DFT results

cubic perovskite CsHgF₃ / G0W0 from r2SCAN (with r2SCAN's spin-orbit coupling added) / computed least direct gap by G0W0 with spin-orbit coupling: 5.81 eV / computed excess of the least direct gap over the band gap by G0W0 with spin-orbit coupling: 2.48 eV
TlI (Cmcm) / G0W0 from r2SCAN (with r2SCAN's spin-orbit coupling added) / computed least direct gap by G0W0 with spin-orbit coupling: 2.90 eV / computed excess of the least direct gap over the band gap by G0W0 with spin-orbit coupling: 0.08 eV
Sn2SeCl2 (P-3m1) / G0W0 from r2SCAN (with r2SCAN's spin-orbit coupling added) / computed least direct gap by G0W0 with spin-orbit coupling: 1.81 eV / computed excess of the least direct gap over the band gap by G0W0 with spin-orbit coupling: 0.00 eV
BiF₃ (P6₃/mmc) / G0W0 from r2SCAN (with r2SCAN's spin-orbit coupling added) / computed least direct gap by G0W0 with spin-orbit coupling: 6.71 eV / computed excess of the least direct gap over the band gap by G0W0 with spin-orbit coupling: 0.00 eV
VSbO₄ (Cc) / G0W0 from r2SCAN (with r2SCAN's spin-orbit coupling added) / computed least direct gap by G0W0 with spin-orbit coupling: 3.07 eV / computed excess of the least direct gap over the band gap by G0W0 with spin-orbit coupling: 0.30 eV
YAc2ScO6 (R3) / G0W0 from r2SCAN (with r2SCAN's spin-orbit coupling added) / computed least direct gap by G0W0 with spin-orbit coupling: 6.30 eV / computed excess of the least direct gap over the band gap by G0W0 with spin-orbit coupling: 0.00 eV
BaSe₂ (C2/c) / G0W0 from r2SCAN (with r2SCAN's spin-orbit coupling added) / computed least direct gap by G0W0 with spin-orbit coupling: 2.13 eV / computed excess of the least direct gap over the band gap by G0W0 with spin-orbit coupling: 0.09 eV
CsBiS₂ (R3̄m) / G0W0 from r2SCAN (with r2SCAN's spin-orbit coupling added) / computed least direct gap by G0W0 with spin-orbit coupling: 2.07 eV / computed excess of the least direct gap over the band gap by G0W0 with spin-orbit coupling: 0.39 eV
Sr3OI3Cl (P-1) / G0W0 from r2SCAN (with r2SCAN's spin-orbit coupling added) / computed least direct gap by G0W0 with spin-orbit coupling: 5.47 eV / computed excess of the least direct gap over the band gap by G0W0 with spin-orbit coupling: 0.00 eV
KIBr₂Cl₂ (Fmmm) / G0W0 from r2SCAN (with r2SCAN's spin-orbit coupling added) / computed least direct gap by G0W0 with spin-orbit coupling: 3.16 eV / computed excess of the least direct gap over the band gap by G0W0 with spin-orbit coupling: 0.05 eV
Ra₂P₂S₆ (P1̄) / G0W0 from r2SCAN (with r2SCAN's spin-orbit coupling added) / computed least direct gap by G0W0 with spin-orbit coupling: 4.59 eV / computed excess of the least direct gap over the band gap by G0W0 with spin-orbit coupling: 0.10 eV
Sn6SiO8 (F-43m) / G0W0 from r2SCAN (with r2SCAN's spin-orbit coupling added) / computed least direct gap by G0W0 with spin-orbit coupling: 3.18 eV / computed excess of the least direct gap over the band gap by G0W0 with spin-orbit coupling: 0.30 eV
Li₃VS₄ (Pmn2₁) / G0W0 from r2SCAN / computed least direct gap by G0W0 with spin-orbit coupling: 3.31 eV / computed excess of the least direct gap over the band gap by G0W0 with spin-orbit coupling: 0.15 eV
spinel MgIn₂S₄ / G0W0 from r2SCAN (with r2SCAN's spin-orbit coupling added) / computed least direct gap by G0W0 with spin-orbit coupling: 3.17 eV / computed excess of the least direct gap over the band gap by G0W0 with spin-orbit coupling: 0.00 eV
CaPbTi2O6 (R3) / G0W0 from r2SCAN (with r2SCAN's spin-orbit coupling added) / computed least direct gap by G0W0 with spin-orbit coupling: 3.99 eV / computed excess of the least direct gap over the band gap by G0W0 with spin-orbit coupling: 0.14 eV
Tl₂TeO₃ (P2₁/c) / G0W0 from r2SCAN (with r2SCAN's spin-orbit coupling added) / computed least direct gap by G0W0 with spin-orbit coupling: 3.48 eV / computed excess of the least direct gap over the band gap by G0W0 with spin-orbit coupling: 0.03 eV
V₂O₅ (Pmc2₁) / G0W0 from r2SCAN / computed least direct gap by G0W0 with spin-orbit coupling: 3.46 eV / computed excess of the least direct gap over the band gap by G0W0 with spin-orbit coupling: 0.34 eV
BaAl₂TeBr₆ (P1) / G0W0 from r2SCAN (with r2SCAN's spin-orbit coupling added) / computed least direct gap by G0W0 with spin-orbit coupling: 5.64 eV / computed excess of the least direct gap over the band gap by G0W0 with spin-orbit coupling: 0.02 eV
HgPdF6 (R-3) / G0W0 from r2SCAN (with r2SCAN's spin-orbit coupling added) / computed least direct gap by G0W0 with spin-orbit coupling: 4.22 eV / computed excess of the least direct gap over the band gap by G0W0 with spin-orbit coupling: 0.04 eV
CsBaAs (P4/nmm) / G0W0 from r2SCAN (with r2SCAN's spin-orbit coupling added) / computed least direct gap by G0W0 with spin-orbit coupling: 1.84 eV / computed excess of the least direct gap over the band gap by G0W0 with spin-orbit coupling: 0.00 eV
HgSiSe3 (C2221) / G0W0 from r2SCAN (with r2SCAN's spin-orbit coupling added) / computed least direct gap by G0W0 with spin-orbit coupling: 2.29 eV / computed excess of the least direct gap over the band gap by G0W0 with spin-orbit coupling: 0.00 eV
Sc₄O₄(OH)₃F (Cm) / G0W0 from r2SCAN / computed least direct gap by G0W0 with spin-orbit coupling: 7.57 eV / computed excess of the least direct gap over the band gap by G0W0 with spin-orbit coupling: 0.29 eV
AuAlS₂ (R3̄m) / G0W0 from r2SCAN (with r2SCAN's spin-orbit coupling added) / computed least direct gap by G0W0 with spin-orbit coupling: 3.14 eV / computed excess of the least direct gap over the band gap by G0W0 with spin-orbit coupling: 0.40 eV
K2S3 (Cmc21) / G0W0 from r2SCAN / computed least direct gap by G0W0 with spin-orbit coupling: 3.30 eV / computed excess of the least direct gap over the band gap by G0W0 with spin-orbit coupling: 0.06 eV